Computed values

According to GGA-PBE, Zn₄CdS₅ in I-4m2, #119 has an a-axis length of 3.906 Å, a unit-cell parameter c of 27.89 Å, a theoretical density of 4.171 g/cm3, a mean nearest-neighbor separation of 2.383 Å, a d_min(Cd–first shell) of 2.542 Å and a longest Cd bond length in the first coordination shell of 2.542 Å.

According to GGA-PBEsol, HgZnSeTe in P3m1, #156 (remark: without LO-TO splitting) has a highest optical phonon frequency at Γ of 206 1/cm.